Simulation summary

Au2Ag7 in P-62m, No. 189 | r2SCAN meta-GGA | a-axis length: 8.003 Å | length of lattice vector c: 2.842 Å | ρ_calc: 12.10 g/cm3 | mean NN distance: 2.809 Å | smallest interatomic separation: 2.786 Å
La2SbTe3 in P4/nmm, No. 129 | r2SCAN meta-GGA | a-axis length: 4.489 Å | length of lattice vector c: 19.04 Å
In2CS in P-4m2, No. 115 | HSE06 hybrid DFT | a-axis length: 3.818 Å | length of lattice vector c: 5.660 Å | ρ_calc: 5.509 g/cm3 | mean NN distance: 2.295 Å | average nearest-neighbor distance around C (CN = 4): 2.199 Å
MgCd3Se4 in P3m1, No. 156, Sb at the Se position (site 1 of 4), 1 in every 16 substituted | r2SCAN meta-GGA | a-axis length: 4.309 Å | length of lattice vector c: 14.21 Å | average distance from the impurity site to the 4 nearest atoms: 2.765 Å | change in average atomic volume: 1.174 %
rubidium hydrosulfide (RbHS) in P2_1/m, No. 11 | DFT (PBEsol) | a-axis length: 4.552 Å | b: 5.044 Å | length of lattice vector c: 6.813 Å
Ca2AlO4 in I4/mmm, No. 139, Zn at the Al position, 1 in every 5 substituted | r2SCAN meta-GGA | a-axis length: 3.653 Å | length of lattice vector c: 12.18 Å | average distance from the impurity site to the 6 nearest atoms: 2.017 Å | change in average atomic volume: 1.563 %
Cr3N2, thin (0001)-oriented layer, thickness ≈ 7 Å | DFT (PBEsol) | a-axis length: 4.654 Å | mean NN distance: 1.849 Å | thickness t measured between outermost atomic centres: 6.506 Å
La5Sn3O in Fmmm, No. 69 | r2SCAN meta-GGA | a-axis length: 12.35 Å | b: 12.35 Å | length of lattice vector c: 14.55 Å